First-principles data

fcc Ni (100) deposited on cubic Ge (100)
functional: r2SCAN+rVV10
shortest distance across: 2.25 Å
interface dipole: 0.41 eV

Pm-3m ZrRu(110) on Cc Cu2SnS3(010)
functional: r2SCAN+rVV10
shortest distance across: 2.45 Å
interface dipole: -0.41 eV

cubic TaN (100) deposited on hexagonal BaAgP (10-10)
functional: r2SCAN+rVV10
shortest distance across: 2.22 Å
interface dipole: -0.25 eV

tetragonal Mo5Si3 (101) deposited on monoclinic ScAl3N4 (010) [wurtzite (11-20)]
functional: r2SCAN+rVV10
shortest distance across: 1.77 Å
interface dipole: 1.38 eV